DFT results

InAl2As3 (I-4m2), (100) surface, 8.2 Å film by LDA => ionization energy 5.34 eV
GaSb, (110) film, about 13 Å thick by HSE06@PBE => ionization energy 4.75 eV
ordered Hf0.5Zr0.5Se2 (R-3m), (11-20) slab, 9.9 Å film by r²SCAN => ionization energy 4.88 eV
ordered Si0.5Ge0.25Sn0.25 (R3m), (11-20) slab, 10.3 Å film, hydrogen-capped by HSE06 => ionization energy 4.84 eV
BiSbTe3 (P2/m), two-dimensional (2D) nanosheet, 1 layer by PBE+D3 => ionization energy 5.18 eV
chalcopyrite CuBS2, (110) slab, 5.3 Å film by PBE => ionization energy 5.59 eV
alpha-sodium aluminate, (11-20) slab, 5.7 Å film by PBEsol => ionization energy 5.64 eV
Li3LaBi2, (10-10) film, about 12 Å thick, with Cu for the outermost Li by HSE06 (remark: doubtful: the step to a band edge, which was taken from another method's bands, may not hold here) => ionization energy 4.61 eV
3C-SiC (F-43m), (110) surface, 10.8 Å film, hydrogen-capped by HSE06@PBE => ionization energy 5.69 eV
ordered InBr0.5I0.5 (Amm2), two-dimensional (2D) nanosheet, 3 layers by rVV10 (remark: doubtful) => ionization energy 4.77 eV
WSiC2 (P3m1), (11-20) surface, 7.7 Å film by PBEsol => ionization energy 4.88 eV
PbSn2SSe2 (P-3m1), (10-10) slab, 10.9 Å film by HSE06 (remark: doubtful: the step to a band edge, which was taken from another method's bands, may not hold here) => ionization energy 4.86 eV
MgPbO2 (P4mm), two-dimensional (2D) nanosheet, 2 layers by r2SCAN+rVV10 (remark: doubtful: the cell may not be fully relaxed) => ionization energy 4.24 eV
BiCuSeO (P4/nmm), (100) slab, 9.7 Å film by r²SCAN => ionization energy 4.25 eV
pseudobrookite magnesium dititanate, (001) slab, 10.1 Å film by PBEsol => ionization energy 6.18 eV
ordered GaSe0.5S0.5 (Pmn21), (100) slab, 5.6 Å film by PBEsol => ionization energy 5.44 eV